Computed values

La3Ga2 (C2/c) was studied in r2SCAN, where its avg. Bader vol. (La) equals 27.1 Å3 and its avg. Bader vol. (Ga) equals 30.0 Å3.

Within r²SCAN+rVV10, orthorhombic Ba2ZrOSe3 (Immm, No. 71) is found to have an avg. Bader vol. (Ba) of 26.8 Å3, an avg. Bader vol. (Zr) of 12.2 Å3, an avg. Bader vol. (O) of 16.4 Å3 and an avg. Bader vol. (Se) of 34.7 Å3.

Within r2SCAN, orthorhombic Ba2ZnSn3 intermetallic (Fmmm, No. 69) is found to have an avg. Bader vol. (Ba) of 30.7 Å3, an avg. Bader vol. (Zn) of 24.5 Å3 and an avg. Bader vol. (Sn) of 38.5 Å3.

triclinic C8H24AsGaSi2 (P-1, No. 2) was studied in r²SCAN+rVV10, where its avg. Bader vol. (Ga) equals 14.9 Å3, its avg. Bader vol. (Si) equals 5.8 Å3, its avg. Bader vol. (C) equals 14.2 Å3, its avg. Bader vol. (As) equals 32.5 Å3 and its avg. Bader vol. (H) equals 7.3 Å3.

cubic TiVRhAl intermetallic (F-43m, No. 216) was studied in r2SCAN, where its avg. Bader vol. (Ti) equals 10.1 Å3, its avg. Bader vol. (V) equals 13.1 Å3, its avg. Bader vol. (Rh) equals 25.4 Å3 and its avg. Bader vol. (Al) equals 9.4 Å3.

orthorhombic Ti2VIr intermetallic (Ama2, No. 40) was studied in r2SCAN, where its avg. Bader vol. (Ti) equals 10.6 Å3, its avg. Bader vol. (V) equals 12.4 Å3 and its avg. Bader vol. (Ir) equals 26.0 Å3.

rhombohedral NaGaTa(PO4)3 (R3c, No. 161) was studied in r2SCAN, where its avg. Bader vol. (Na) equals 9.5 Å3, its avg. Bader vol. (Ga) equals 6.6 Å3, its avg. Bader vol. (Ta) equals 8.9 Å3, its avg. Bader vol. (P) equals 2.8 Å3 and its avg. Bader vol. (O) equals 16.2 Å3.

monoclinic Zn3Ga intermetallic (P2_1/m, No. 11) was studied in r2SCAN, where its avg. Bader vol. (Zn) equals 15.0 Å3 and its avg. Bader vol. (Ga) equals 17.4 Å3.

Within r²SCAN+U, trigonal NiGeSbO6 (P-31c, No. 163) is found to have an avg. Bader vol. (Ni) of 9.0 Å3, an avg. Bader vol. (Ge) of 6.1 Å3, an avg. Bader vol. (Sb) of 9.0 Å3 and an avg. Bader vol. (O) of 11.8 Å3.

orthorhombic La3ZnIn intermetallic (Cmcm, No. 63) was studied in r2SCAN, where its avg. Bader vol. (La) equals 29.7 Å3, its avg. Bader vol. (Zn) equals 29.2 Å3 and its avg. Bader vol. (In) equals 36.8 Å3.

Within r2SCAN, orthorhombic BaRh2Al3 intermetallic (Cmcm, No. 63) is found to have an avg. Bader vol. (Ba) of 26.2 Å3, an avg. Bader vol. (Rh) of 29.0 Å3 and an avg. Bader vol. (Al) of 11.2 Å3.

LaIr3P2 (C2/m) was studied in r2SCAN, where its avg. Bader vol. (La) equals 18.4 Å3, its avg. Bader vol. (Ir) equals 17.7 Å3 and its avg. Bader vol. (P) equals 13.7 Å3.

Within r2SCAN, monoclinic Rh7Pt3 intermetallic (C2/m, No. 12) is found to have an avg. Bader vol. (Rh) of 13.5 Å3 and an avg. Bader vol. (Pt) of 15.7 Å3.

Within r2SCAN, tetragonal UGeTe (I4/mmm, No. 139) is found to have an avg. Bader vol. (U) of 21.5 Å3, an avg. Bader vol. (Ge) of 22.8 Å3 and an avg. Bader vol. (Te) of 32.4 Å3.

monoclinic Mg2Sn2Bi intermetallic (P2_1/m, No. 11) was studied in r²SCAN+rVV10, where its avg. Bader vol. (Mg) equals 7.6 Å3, its avg. Bader vol. (Sn) equals 37.6 Å3 and its avg. Bader vol. (Bi) equals 40.7 Å3.

tetragonal Sr2Zn4Ga3Ge (strontium zinc gallium germanide) (P-4m2, No. 115) was studied in r2SCAN, where its avg. Bader vol. (Sr) equals 19.0 Å3, its avg. Bader vol. (Zn) equals 18.7 Å3, its avg. Bader vol. (Ga) equals 21.9 Å3 and its avg. Bader vol. (Ge) equals 23.6 Å3.

CuAl(SO4)2Cl·14H2O (P-1) was studied in r²SCAN+U+rVV10, where its avg. Bader vol. (Cu) equals 9.2 Å3, its avg. Bader vol. (Al) equals 3.1 Å3, its avg. Bader vol. (H) equals 1.6 Å3, its avg. Bader vol. (S) equals 3.6 Å3, its avg. Bader vol. (Cl) equals 32.2 Å3 and its avg. Bader vol. (O) equals 17.4 Å3.

rhombohedral Rh3In2Sn2 intermetallic (R-3m, No. 166) was studied in r2SCAN, where its avg. Bader vol. (Rh) equals 18.6 Å3, its avg. Bader vol. (In) equals 19.2 Å3 and its avg. Bader vol. (Sn) equals 17.3 Å3.

orthorhombic YGeSi (Cmcm, No. 63) was studied in r2SCAN, where its avg. Bader vol. (Y) equals 15.5 Å3, its avg. Bader vol. (Ge) equals 23.7 Å3 and its avg. Bader vol. (Si) equals 23.4 Å3.

Within r2SCAN, Rh4PdB2 (Ima2) is found to have an avg. Bader vol. (Rh) of 14.5 Å3, an avg. Bader vol. (Pd) of 15.0 Å3 and an avg. Bader vol. (B) of 6.0 Å3.

Within r²SCAN+rVV10, rhombohedral Y8Ge3Te5 (R-3m, No. 166) is found to have an avg. Bader vol. (Y) of 16.7 Å3, an avg. Bader vol. (Ge) of 36.0 Å3 and an avg. Bader vol. (Te) of 40.6 Å3.

Within r²SCAN+rVV10, Rb3KNp2Te6 (C2/m) is found to have an avg. Bader vol. (Rb) of 30.8 Å3, an avg. Bader vol. (K) of 21.8 Å3, an avg. Bader vol. (Np) of 23.0 Å3 and an avg. Bader vol. (Te) of 52.4 Å3.

orthorhombic YWN2 (yttrium tungsten nitride) (Pnma, No. 62) was studied in r2SCAN, where its avg. Bader vol. (Y) equals 11.7 Å3, its avg. Bader vol. (W) equals 13.2 Å3 and its avg. Bader vol. (N) equals 11.5 Å3.

trigonal KPuTiO6 (potassium plutonium titanium oxide) (P-31c, No. 163) was studied in r²SCAN+U, where its avg. Bader vol. (K) equals 20.7 Å3, its avg. Bader vol. (Pu) equals 13.3 Å3, its avg. Bader vol. (Ti) equals 7.0 Å3 and its avg. Bader vol. (O) equals 16.6 Å3.

tetragonal Sr2IrN (strontium iridium nitride) (I-42d, No. 122) was studied in r²SCAN+rVV10, where its avg. Bader vol. (Sr) equals 27.7 Å3, its avg. Bader vol. (Ir) equals 37.3 Å3 and its avg. Bader vol. (N) equals 13.2 Å3.

Within r2SCAN, Sc3Zr4Al (Immm) is found to have an avg. Bader vol. (Sc) of 14.7 Å3, an avg. Bader vol. (Zr) of 27.3 Å3 and an avg. Bader vol. (Al) of 29.6 Å3.

Within r2SCAN, tetragonal K2PaNbO6 (potassium protactinium niobium oxide) (P4mm, No. 99) is found to have an avg. Bader vol. (K) of 17.5 Å3, an avg. Bader vol. (Pa) of 15.5 Å3, an avg. Bader vol. (Nb) of 9.5 Å3 and an avg. Bader vol. (O) of 14.8 Å3.

monoclinic Ba4IrBr3 (barium iridium bromide) (P2/c, No. 13) was studied in r²SCAN+rVV10, where its avg. Bader vol. (Ba) equals 30.8 Å3, its avg. Bader vol. (Ir) equals 44.6 Å3 and its avg. Bader vol. (Br) equals 42.2 Å3.

monoclinic Y3RhSn3 intermetallic (C2/m, No. 12) was studied in r2SCAN, where its avg. Bader vol. (Y) equals 17.5 Å3, its avg. Bader vol. (Rh) equals 25.6 Å3 and its avg. Bader vol. (Sn) equals 32.4 Å3.

Within r2SCAN, Gd(TeO3)F (P21/m) is found to have an avg. Bader vol. (Gd) of 14.5 Å3, an avg. Bader vol. (Te) of 24.6 Å3, an avg. Bader vol. (O) of 17.4 Å3 and an avg. Bader vol. (F) of 18.7 Å3.

rhombohedral Zr3TiN4 (zirconium titanium nitride) (R-3m, No. 166) was studied in r2SCAN, where its avg. Bader vol. (Zr) equals 11.2 Å3, its avg. Bader vol. (Ti) equals 8.4 Å3 and its avg. Bader vol. (N) equals 12.3 Å3.

KAgS2O7 (P-1) was studied in r2SCAN, where its avg. Bader vol. (K) equals 19.9 Å3, its avg. Bader vol. (Ag) equals 19.0 Å3, its avg. Bader vol. (S) equals 3.8 Å3 and its avg. Bader vol. (O) equals 15.8 Å3.